SmTaO4 (C2/c): theory against experiment

Density. Measurements give 8.55 g/cm³ (X-ray diffraction). Calculations give 8.52 g/cm³ with HSE and 8.51 g/cm³ with r²SCAN.